First-principles data

With PBEsol ΔSCF on r2SCAN+rVV10 geometries, we obtain for an F atom (bonded to Si; one of 2 alike) of intact adsorbed SiF4 on pristine GaN(10-10) (coverage 1.01 per nm²) (remark: not checked against measurements; partly dissociated, with a bond stretched by over 18%) a F 1s core-level shift (CLS) from the line of F bound to Si in gas-phase SiF4 of -3.08 eV.

With r2SCAN, we obtain for vacancy-compensated Lu-doped Hf0.5Zr0.5O2 in the antipolar Pbca structure, 6.25% Lu on cation sites, 1.56% V_O on O sites (clamped to the polar phase's (001) plane at -2% biaxial strain, in its own lowest orientation, one quasi-random Hf15Zr15Lu2O63 cell) (remark: not checked against measurements) an energy difference from the polar Pca2_1 film, E − E_film(Pca2_1) of -40.1 meV per formula unit.

Calculations on diffusion of the pair of substitutional Sn and a vacancy on Cu sites along the (211) twin boundary in θ-CuAl2 with r2SCAN (remark: not checked against measurements; the defect's lowest form includes an antisite, and might come apart; a path might leave an antisite behind; a lower path may exist) yield a migration barrier Em, [01-1] direction of 1.65 eV, a migration energy in the plane, orthogonal to [01-1] of 1.65 eV, an excess migration barrier over bulk for the easiest direction of 0.33 eV and a migration barrier in the easiest direction minus the bulk's, plus the segregation energy of -0.32 eV.

Calculations on PtSi (platinum silicide) (Pnma, #62) (MnP-type structure, axes b < a < c, in tension along [001], other stresses relaxed) with RPBE (remark: not checked against measurements; in r2SCAN the structure is unstable, or nearly so, even before it's strained; earlier instabilities weren't tested) yield a critical engineering strain εc at peak tensile stress of 13.8 %.

Calculations on an In atom (bonded to 5 O at 2.09 to 2.22 Å) in a-In-Zn-O (cation ratio In:Zn = 5:1) (defect-free, quenched sample 3) with r2SCAN with semicore states (remark: such values missed their lab check, which had only other elements; a learned potential made the glass) yield a ¹¹⁵In C_Q of 269 MHz.

With ωB97X-D3(BJ), we obtain for the encounter complex in the gas-phase protolytic reaction of Ta(CH3O)2Cl3 with CH3OH yielding Ta(CH3O)3Cl2 and HCl (singlet) a r_Ta–Cl (bond cleaved in the reaction) of 2.41 Å, a Mayer bond order of the Ta–Cl bond broken in the reaction of 0.90, a r_H–O (bond cleaved in the reaction) of 0.97 Å, a Mayer bond order of the H–O bond broken in the reaction of 0.92, a d(Ta–O) for the bond formed by the reaction of 2.29 Å and a Mayer bond order (MBO) of the Ta–O bond created during the reaction of 0.36.

With rev-vdW-DF2, we obtain for an ordered monolayer of the carboxylic acid C7H6O2 (R-COOH → RCOO* + H*, R = phenyl, H* on a surface anion) on bare tetragonal SrTiO3(001), SrO-ended (3.3 molecules per nm², 1 per cell) an average number of bonds to the surface of 4 per molecule and a mean d(O_mol–Sr_surf) of 2.69 Å.

Calculations on a pair made of a H interstitial and a H interstitial (H_i–H_i) in ordered Hf0.5Zr0.5O2 (Pc, #7) (polar orthorhombic phase, Hf and Zr in alternate (001) planes, charge -2, C1 symmetry, local vibrational mode: the 3rd highest of 6) with HSE06 at r2SCAN's lattice yield an ω_harm (96-site cell, 1 k-point) of 1379 cm^-1.

Calculations on Cl_i migration in NbN (niobium nitride) (P-6m2, #187) (at rest Cl takes a site of N and pushes that atom out, at the highest saddle for diffusion in three dimensions, Cl next to 1 N and 1 Nb, host N displaced off the lattice sites) with r2SCAN yield a partial charge on chlorine from Bader analysis of -0.50 e and a chlorine atomic volume V from Bader partitioning of 11.2 Å³.

With RPBE//r2SCAN+rVV10, we obtain for the ligand transfer O* + GeF4 → O-GeF3* + F*, which hands F to a top Si atom (originally bonded to 4 O) on a-SiO2, 1.4 free OH per square nanometre (1.45 nm² cell) (remark: not checked against measurements; a higher saddle may lie on the way; one patch of a glass that a learned potential made; the saddle covers only a later part of the step; the site is in a strained three-membered ring; the surface is metastable, as it has a lower form) an E(TS) − E(adsorbed state) of 0.58 eV, a relative energy of the transition state, with the separated reactants as zero of 1.06 eV and an overall energy barrier (largest energy rise from any state to any later state) of 1.06 eV.

With r2SCAN, we obtain for the 13 O atoms (those within 4 Å of the defect) at an O vacancy holding one H (charge +1; as H on metal; the missing O was bonded to 3 Ga; nearest metals Ga at 1.8 Å, Ga at 2.2 Å, Ga at 2.3 Å, Ga at 3.1 Å and Ga at 3.6 Å) in amorphous Ga2O3 (remark: not checked against measurements; a learned potential made the glass; without the cell's charged background, about 0.2 eV higher per unit of positive charge) an initial-state contribution to the mean oxygen 1s binding-energy shift from the same atoms in the absence of the defect of 0.10 eV.

Calculations on the band of the rock of CH3 bonded to Al and Hf (mixed with the rock of CH3 bonded to Al; 2 modes per cell) at the reacting site after the step O-H* + AlMe3 → O-AlMe2* + CH4 on hydroxylated m-HfO2(-111) with 2.3 terminal and 2.3 bridging OH groups per nm² (1.3 nm² cell) with rev-vdW-DF2 (remark: such values missed their lab check in r2SCAN+rVV10; the product may have lower forms) yield a harmonic band position averaged over modes with intensities as weights of 576 cm^-1.

Calculations on the reaction of adsorbed H2O with adsorbed Cl to give adsorbed HCl and adsorbed OH on Mo(110) pre-covered with 5.3 Cl atoms per nm² (1.12 nm² cell) with r2SCAN+rVV10//rev-vdW-DF2 (remark: not checked against measurements; the layer rearranges into a higher form than its reference, and a lower one may exist; an adsorbed state may be short-lived) yield a ΔrE for separately adsorbed species of 0.89 eV.

Calculations on the aqueous In(OH)2(H2O)-NHIn(OH)2(H2O) + HF reaction (In–N cleavage, InN cluster model) (3 further explicit waters, etchant at 1 mol/L, a path on which the metal first binds the new group) with ωB97M-V/C-PCM//B3LYP-D4 (remark: this method missed its lab check; the change with temperature is unreliable; the metal has fewer neighbors than in many solids, so may react far more easily than its film; the metal may hold too few waters; ωB97M-V's barriers on metals are below measured ones; forms with a further bridge, which can be much lower, were left out) yield a log10 of the Eyring rate constant per bond (s⁻¹) at 80 °C and 1 M etchant of 4.1.

Calculations on Rh(hfac)(CO)2* → Rh(CF3C(O)CC(CF3)O)(CO)2* + H* on Rh(111) + 11.4 Al/nm² (1.57 nm² cell, hfac: hexafluoroacetylacetonate) with optB88-vdW//rev-vdW-DF2 (remark: the same calculation in rev-vdW-DF2 missed its lab check on clean surfaces' barriers; the layer has a lower arrangement that the search missed; the surface itself rearranges; the layer rearranges into a higher form than its reference, and a lower one may exist; the search may have missed a lower arrangement of the layer) yield a transition-state energy referenced to the vapour-phase reactant of -3.28 eV.

With HSE06 on r2SCAN geometries, we obtain for a Ga atom (bonded to 4 O; 3.38 Å from the defect) at an O vacancy holding one H (charge -1; as H on metal; the missing O was bonded to 3 Ga; nearest metals Ga at 1.6 Å, Ga at 1.7 Å, Ga at 2.1 Å, Ga at 3.4 Å and Ga at 3.5 Å) in amorphous In-Ga-Zn-O (In:Ga:Zn = 1:4:1) (remark: such values missed their lab check; a learned potential made the glass; metals trap two of the electrons, and in HSE06 such forms are almost never as stable as charge +1) a C_Q (e²qQ/h) of ⁷¹Ga of -16.9 MHz.